Formula & Space group & System & Theory & Remark & Result \\
\hline
Hf4S3Se3Te2 & P1 & neutral antisite Se on the S sublattice (site 1 of 3), periodic cell with 24 atoms & HSEsol & - & density of states N(E) averaged over approximately E_F ± 0.4 eV 0.113 states/eV per atom \\
SnGe6S3Te4 & Cm & I-on-S substitution (next to 3 Ge), 1 of 6 replaced & LDA & - & substitution energy E_sub 0.60 eV \\
Mo3V13 & Amm2 & neutral vacant vanadium site (site 3 of 7), molybdenum-rich, 32 atoms/cell & MACE-MPA-0 (machine-learned potential) & - & formation energy E_f 2.97 eV \\
ScAu2Zn2Ga & P-3m1 & (11-20) surface, 4.5 Å film & PBEsol & - & surface energy 1.07 J/m² \\
ordered Sn0.25Si0.25Ge0.5 & Pmc21 & Al-on-Sn substitution (site 2 of 2), 1 of 8 replaced & HSE06 & doubtful: it includes the strain energy of another functional's geometry & substitution energy E_sub 0.08 eV \\
2Ha-TaSe2 & - & Sn-on-Ta substitution, 1 of 8 replaced & HSE06+D3(BJ) & doubtful: it includes the strain energy of another functional's geometry & substitution energy E_sub 3.40 eV \\
AlIn2Sr2 & C2/m & neutral Sr self-interstitial, periodic cell with 30 atoms & PBEsol & - & density of states N(E) averaged over approximately E_F ± 0.4 eV 0.446 states/eV per atom \\
VNb4TaC3 & P3m1 & O-on-C substitution (next to 3 Nb and 3 V), 1 of 12 replaced & LDA & doubtful: it includes the strain energy of another functional's geometry & substitution energy E_sub -3.15 eV \\
Ir6Nb7(10-11) surface & R-3m & 8.9-Å-thick slab & HSE06 & doubtful: it includes the strain energy of another functional's geometry & surface energy 2.90 J/m² \\
Pt2Te(0001) surface & P63/mmc & 17.4-Å-thick slab & PBEsol & - & density of states N(E) averaged over approximately E_F ± 0.2 eV 0.393 states/eV per atom \\
NbZr4N5 & R-3m & neutral vacant Zr site (site 1 of 2), 30-atom supercell, elemental reference states & HSE06 & doubtful: it includes the strain energy of another functional's geometry & formation energy E_f 2.62 eV \\
BeMg5S3Te3 & Cm & - & r2SCAN & - & electron effective mass m* 0.28 m₀ \\
AlGa2Ir3 & P4/mmm & Sn-on-Ga substitution, 1 of 8 replaced & r2SCAN & - & lattice parameter a 2.948 angstrom; c 9.678 angstrom; mean distance between the dopant and its 8 nearest neighbours 2.718 angstrom; relative change in volume per atom 2.304 % \\
Li2O & - & slab cut parallel to the (311) plane, ≈14 Å thick, Li → Cu substitution at the outermost Li sites & HSE06 & - & theoretical energy gap 3.04 eV \\
NiPtSr2O6(11-20) surface & R-3 & 8.3-Å-thick slab & HSEsol & doubtful & theoretical energy gap 0.43 eV \\
ordered YSi1.5Ge1.5 & C2/m & - & r2SCAN+SOC & - & density of states N(E) averaged over approximately E_F ± 0.4 eV 0.327 states/eV per atom \\
Li2GeF6 & P42/mnm & (001) surface, 8.8 Å film & HSE06 & - & ionization potential (IP) 10.10 eV \\
NbTaTi2C2 & P3m1 & neutral Nb self-interstitial, periodic cell with 48 atoms & HSEsol & - & density of states N(E) averaged over approximately E_F ± 0.4 eV 0.462 states/eV per atom \\
BiUTe(100) surface & P4/nmm & 10.9-Å-thick slab & PBEsol+D4 & - & total magnetic moment per atom 0.87 Bohr magnetons per atom \\
Hf3Ir2PdZnIn2 & Amm2 & - & PET-MAD-S 1.6 (machine-learned potential) & - & average volume per atom 17.9 Å³ per atom \\
Cu2CaO3 & Pmmn & Rh-on-Cu substitution, with 25% rhodium & MS-B86bl & - & density of states N(E) averaged over approximately E_F ± 0.4 eV 0.372 states/eV per atom \\
SnTeS4 & - & Ta-on-Sn substitution in a sheet, 1 of 12 replaced & r2SCAN & - & total magnetic moment per cell 1 μB; maximum spin magnetic moment on a single atom 0.301 μB \\
Al6C3N2 & R-3m & As-on-Al substitution (next to 3 C), 1 of 18 replaced & TM & doubtful: the moment doesn't fit the electron count, so bands are partly filled on this k-mesh & total magnetic moment per cell 0.700 μB; maximum spin magnetic moment on a single atom 0.018 μB \\
Rh6LaSi3Sb & P-6m2 & - & TPSS & - & density of states N(E) averaged over approximately E_F ± 0.4 eV 0.415 states/eV per atom \\